V2AuS4 (vanadium gold sulfide) (Imm2), (1 1 0) face, 12.3 Å thick film by HSE12s (remark: doubtful: it includes the strain energy of another functional's geometry) => surface energy σ 0.71 J/m2
AsRuSb (1 1 0) surface (P2_1/c), 12.4 Å thick film by HSE (remark: doubtful: it includes the strain energy of another functional's geometry) => surface energy σ 1.65 J/m2
Pd7SnP2 (palladium tin phosphide) (Fmmm), (1 1 0) face, 5.9 Å thick film by HSE (remark: doubtful: it includes the strain energy of another functional's geometry) => surface energy σ 1.08 J/m2
BeGeSb2 (1 1 0) surface (I-42d), 4.1 Å thick film by PET-OMat-S (machine-learned potential) => surface energy σ 0.57 J/m2
Au4In2SnSb (I4/mmm), (100) surface, 8.4 Å film by r²SCAN => surface energy σ 0.45 J/m2
Co-Pt-Ni compound CoPt2Ni (Pmm2), (1 1 0) face, 8.6 Å thick film by PET-OMat-S (machine-learned potential) => surface energy σ 1.71 J/m2
Ba-Mg-Sn compound Ba2Mg6Sn3 (P-62m), (10-10) face, 22.7 Å thick film by r²SCAN => surface energy σ 0.57 J/m2
ZrTaSi (P4/nmm), (100) surface, 5.7 Å film by LDA (remark: doubtful: it includes the strain energy of another functional's geometry) => surface energy σ 2.74 J/m2
Ni-Al compound Ni5Al (P-62m), (10-10) face, 3.7 Å thick film by HISS (remark: doubtful: it includes the strain energy of another functional's geometry) => surface energy σ 1.47 J/m2
Al3As5BIn (11-20) surface (R3m), 3.9 Å thick film by LDA (remark: doubtful: it includes the strain energy of another functional's geometry) => surface energy σ 0.55 J/m2
Hf4Fe (I4/m), (100) surface, 3.8 Å film by PET-OMat-S (machine-learned potential) => surface energy σ 1.89 J/m2
La3ScO6 (lanthanum scandium oxide) (Amm2), (0 1 0) face, 9.3 Å thick film by HSE12s+SOC (remark: doubtful: it includes the strain energy of another functional's geometry) => surface energy σ 1.52 J/m2
ordered NbW0.5Mo1.5 (0 1 0) surface (Cmmm), 6.7 Å thick film by GGA-PBEsol => surface energy σ 3.21 J/m2
NaLiZnSe2 (sodium lithium zinc selenide) (C2/m), (1 1 0) face, 3.8 Å thick film by PET-MAD-S 1.6 (machine-learned potential) => surface energy σ 0.36 J/m2
ordered Ba0.8Sr0.2Zn (1 1 0) surface (P4/mmm), 11.2 Å thick film by GGA-PBEsol => surface energy σ 0.51 J/m2
Au-Cu-Sn-Bi compound AuCu3Sn2Bi2 (P3m1), (11-20) face, 4.3 Å thick film by PET-OMat-S (machine-learned potential) => surface energy σ 0.54 J/m2
YScIn2N4 (yttrium scandium indium nitride) (P2_1/m), (0 1 0) face, 8.3 Å thick film by LDA (remark: doubtful: it includes the strain energy of another functional's geometry) => surface energy σ 2.26 J/m2
PdTi2Ge2 (palladium titanium germanide) (P4/mbm), (1 0 0) face, 6.4 Å thick film by optB88-vdW (remark: doubtful: it includes the strain energy of another functional's geometry) => surface energy σ 1.78 J/m2
Mg-Sc-Ru compound Mg3Sc4Ru (P4/mmm), (1 1 0) face, 11.4 Å thick film by BEEF-vdW (remark: doubtful: it includes the strain energy of another functional's geometry) => surface energy σ 1.27 J/m2
Cl6CsLiTe (11-20) surface (P312), 9.9 Å thick film by WC (remark: doubtful: it includes the strain energy of another functional's geometry) => surface energy σ 0.23 J/m2
SrNi2ZnF8 (strontium nickel zinc fluoride) (Cmmm), (0 1 0) face, 10.5 Å thick film by HSEsol (remark: doubtful: it includes the strain energy of another functional's geometry) => surface energy σ 0.40 J/m2
U-Au compound UAu2 (P6/mmm), (10-10) face, 4.1 Å thick film by PET-OMat-S (machine-learned potential) (remark: not the ground state) => surface energy σ 1.25 J/m2
LaOsGe3 (lanthanum osmium germanide) (I4mm), (1 0 0) face, 4.4 Å thick film by r²SCAN+D3(BJ) => surface energy σ 1.43 J/m2
Ru-Pt-Ni compound Ru3Pt2Ni (P3m1), (11-20) face, 4.1 Å thick film by GGA-PBEsol => surface energy σ 2.88 J/m2
Ag-Cu compound AgCu4 (I4/mmm), (1 1 0) face, 5.6 Å thick film by GAM (remark: doubtful: it includes the strain energy of another functional's geometry) => surface energy σ 1.13 J/m2
Pt5In (Cmmm), (010) surface, 11.9 Å film by PET-OMAD-S (machine-learned potential) => surface energy σ 2.05 J/m2
MgFe6Ge4 (magnesium iron germanide) (R-3m), (10-11) face, 8.4 Å thick film by r²SCAN (remark: doubtful) => surface energy σ 1.28 J/m2
Mg-Nb-Ir compound MgNb2Ir3 (P4/mmm), (1 0 1) face, 11.3 Å thick film by r²SCAN => surface energy σ 2.45 J/m2
La-Y-Bi compound LaYBi2 (R-3m), (11-20) face, 6.8 Å thick film by r²SCAN => surface energy σ 1.03 J/m2
Ta-Mo compound Ta5Mo3 (C2/m), (0 1 0) face, 6.4 Å thick film by r²SCAN => surface energy σ 3.40 J/m2
Co4PdNi (Amm2), (110) surface, 5.4 Å film by PET-OMat-S (machine-learned potential) => surface energy σ 2.25 J/m2
In2GaSb3 (indium gallium antimonide) (Imm2), (0 1 0) face, 20.3 Å thick film by r²SCAN => surface energy σ 0.48 J/m2